[DFT-LDA] S (space group I4/mmm, no. 139), pressure: 1 GPa: wavenumber of the lowest-lying optical phonon at the Brillouin zone centre (negative if imaginary) = 198.0 cm-1
[MACE-MPA-0 (machine-learned potential)] Hf₆Zn₇ (space group R-3m, no. 166): wavenumber of the lowest-lying optical phonon at the Brillouin zone centre (negative if imaginary) = 55.12 cm-1